| compound | symmetry | method | result |
|---|---|---|---|
| HgLi<sub>2</sub>SiTe<sub>4</sub> | I-42m | r2SCAN meta-GGA | G<sub>Hill</sub> 12.24 GPa; E<sub>VRH</sub> 32.22 GPa; elastic stiffness constant C<sub>11</sub> 43.21 GPa; elastic stiffness constant C<sub>12</sub> 27.52 GPa; elastic stiffness constant C<sub>13</sub> 21.81 GPa |
| alpha-caustic soda | Cmcm | DFT (PBEsol) | G<sub>Hill</sub> 14.44 GPa; E<sub>VRH</sub> 37.29 GPa; energy per atom referenced to the P21/m structure -0.01 meV per atom |
| Cu<sub>2</sub>S<sub>4</sub>TiZn | I-42m | DFT (PBEsol) | G<sub>Hill</sub> 19.80 GPa; E<sub>VRH</sub> 55.29 GPa; elastic stiffness constant C<sub>11</sub> 107.9 GPa; elastic stiffness constant C<sub>12</sub> 85.51 GPa; elastic stiffness constant C<sub>13</sub> 76.58 GPa |
| Al<sub>8</sub>BaZr | C2/m | MACE-MPA-0 (machine-learned potential) | G<sub>Hill</sub> 27.03 GPa; E<sub>VRH</sub> 71.11 GPa; polycrystalline Poisson's ratio ν (Hill average) 0.315; polycrystalline longitudinal sound velocity 5.311 km s⁻¹; transverse sound velocity v<sub>t</sub> of the polycrystalline aggregate 2.757 km s⁻¹; θ<sub>D</sub> from elastic constants 334.3 K |